DFT results

We ran RPBE ΔSCF on r2SCAN+rVV10 geometries on a surface Al atom (bonded to 8 Al, and to Ru of the adsorbate; 0.2 Å above the adsorbate-free surface's top heavy atom) beside the adsorbed product of the step RuCp2 → Ru(C5H5)* + C5H5* on bare Al(111) (coverage 0.91 per nm²) (remark: its lab check passed, but had no case like this; the product may have lower forms) and found that its binding energy of the Al 2p3/2 photoemission line (zero at the Fermi level, calibrated using one measured line) is 72.82 eV and its Al 2p3/2 relative binding energy (substrate line set to zero) is 0.17 eV.